Simulation summary

MnCr2O6 (space group P42/mnm)
functional: r2SCAN meta-GGA
ρ_calc: 5.03 g/cm^3
decomposition energy (negative if stable): 17 meV/atom
cohesive energy (E_coh): 5.14 eV per atom
electronic density of states at the Fermi level N(EF): 0.13 per eV per atom

KPdGe2 (potassium palladium germanide) (space group R-3m, No. 166)
functional: r2SCAN+rVV10
ρ_calc: 5.10 g/cm^3
decomposition energy (negative if stable): 98 meV/atom
cohesive energy (E_coh): 3.64 eV per atom
electronic density of states at the Fermi level N(EF): 0.53 per eV per atom